DFT results

Au1 Co1 N1 Sr2 (space group P4/mmm, No. 123) by PBEsol => density of states within about 0.2 eV of the Fermi energy 0.429 states/eV per atom, isotropic shear modulus μ (Hill approximation) 40.70 GPa, E_Hill 103.9 GPa, elastic constant C11 131.1 GPa, elastic constant C12 28.40 GPa, elastic constant C13 33.80 GPa
Al2 Rh1 Ru1 (space group Fm-3m, No. 225) by PBEsol => density of states within about 0.2 eV of the Fermi energy 0.294 states/eV per atom, average vF 7.880 10⁵ m/s, isotropic shear modulus μ (Hill approximation) 129.2 GPa, E_Hill 323.7 GPa, elastic constant C11 392.2 GPa, elastic constant C12 131.5 GPa